Calculated properties

[r2SCAN meta-GGA] Li2PO3F (space group R-3): compression modulus = 48 GPa
[r²SCAN+D4] LaIBr (space group R3m): compression modulus = 17 GPa
[r²SCAN+rVV10] Ba4Au2BiSb (space group P4/mmm): compression modulus = 36 GPa
[r2SCAN meta-GGA] calcium scandate (CaSc2O4) (space group Pmmn): compression modulus = 120 GPa
[r²SCAN+rVV10] HgIn2Te3I2 (space group C2): compression modulus = 19 GPa
[r2SCAN meta-GGA] copper(II) tantalate (CuTa2O6) (space group P21/c): compression modulus = 193 GPa
[r²SCAN+rVV10] Si3PCl (space group Pmn21): compression modulus = 35 GPa
[r²SCAN+U] Zn2GaMoO5 (space group R3m): compression modulus = 180 GPa
[r²SCAN+U] MgTi5O10 (space group P21): compression modulus = 177 GPa
[r2SCAN meta-GGA] ZnCo3S8 (space group P63/mmc): compression modulus = 99 GPa
[GGA-PBEsol] Ca4MgCo (space group F-43m): compression modulus = 29 GPa
[r2SCAN meta-GGA] BiAl(BO3)2 (space group C2): compression modulus = 29 GPa
[r2SCAN meta-GGA] Ba4Mn2Hf2O11 (space group P42/mmc): compression modulus = 148 GPa
[r²SCAN+rVV10] InAlSb2 (space group P-4m2): compression modulus = 52 GPa
[r2SCAN meta-GGA] MgBeH4 (space group Pnma): compression modulus = 37 GPa
[r2SCAN meta-GGA] Cs2SiH6 (space group Fm-3m): compression modulus = 17 GPa
[r2SCAN meta-GGA] Fe3Co3Ga2 (space group Pmmm): compression modulus = 174 GPa
[r2SCAN meta-GGA] Ti6Mn5Ir (space group Immm): compression modulus = 122 GPa
[r²SCAN+U] LiFeGeO4 (space group Pc): compression modulus = 54 GPa
[r2SCAN meta-GGA] Pd14InTe (space group P4/mmm): compression modulus = 170 GPa
[r2SCAN meta-GGA] VPd4Cu3 (space group Im-3m): compression modulus = 171 GPa
[r2SCAN meta-GGA] K2BaBi3MnFe5O15 (space group P-1): compression modulus = 72 GPa
[r²SCAN+rVV10] cubic boron arsenide: compression modulus = 143 GPa; vs lab value: bulk modulus = 148 GPa (cubic)
[r2SCAN meta-GGA] MgBe2S3 (space group Cc): compression modulus = 82 GPa
[r2SCAN meta-GGA] Na2MgSc2Te5 (space group P3m1): compression modulus = 35 GPa
[r2SCAN meta-GGA] zinc-blende CoO (space group F-43m): compression modulus = 147 GPa; vs lab value: CoO (NaCl type, Fm-3m): bulk modulus = 185 GPa
[r2SCAN meta-GGA] Fe8NH (space group P4/mmm): compression modulus = 178 GPa
[r2SCAN meta-GGA] Ta3FeRu4 (space group Pbam): compression modulus = 247 GPa
[r2SCAN meta-GGA] TiWN2 (space group Pc): compression modulus = 355 GPa
[r2SCAN meta-GGA] VCoPd (space group I4mm): compression modulus = 178 GPa
[r²SCAN+rVV10] Sb2B3N3TeBr (space group P321): compression modulus = 52 GPa
[r²SCAN+rVV10] LuY3Cu4Ge2Si2 (space group Cmcm): compression modulus = 103 GPa